{"formula": "reaction [Ti(H3SiO4)(OH)5]²⁻ + H4SiO4 ⇌ [TiO(H3SiO4)2(OH)2]²⁻ + 2 H2O in aqueous solution", "case": "ligand, in any protonation state: silicate", "xc": "ωB97M-V/C-PCM//B3LYP-D4 with no outer waters", "remark": "not checked against measurements, and ωB97M-V/SMD's mean absolute error on binding constants is 9.3 log units", "log Keq at 25 °C": 9.2}
{"formula": "the aqueous equilibrium [TaO(OH)4(H2O)]⁻ + C3H6O3 ⇌ [Ta(C3H4O3)(OH)4]⁻ + 2 H2O", "case": "ligand, in any protonation state: L-lactate", "xc": "LC-ωPBE-D3(BJ)/SMD//B3LYP-D4 with no outer waters", "remark": "not checked against measurements, and ωB97M-V/SMD's mean absolute error on binding constants is 9.3 log units", "log Keq at 25 °C": 13.0}
{"formula": "reaction [MoO4]²⁻ + C7H6O3 ⇌ [MoO3(C7H4O3)(H2O)]²⁻ in aqueous solution", "case": "ligand, in any protonation state: salicylate", "xc": "PBE0-D3(BJ)/SMD//B3LYP-D4 with 12 explicit outer waters", "remark": "not checked against measurements, and ωB97M-V/SMD's mean absolute error on binding constants is 2.5 log units", "log Keq at 25 °C": -0.5}
{"formula": "complex formation equilibrium H4SiO4 + [Zr(H3SiO4)(OH)(H2O)6]²⁺ ⇌ [Zr(H3SiO4)2(H2O)6]²⁺ + H2O in aqueous medium", "case": "ligand, in any protonation state: silicate", "xc": "r2SCAN-D4/SMD//B3LYP-D4 with no outer waters", "remark": "not checked against measurements, and ωB97M-V/SMD's mean absolute error on binding constants is 9.3 log units", "log Keq at 25 °C": 3.0}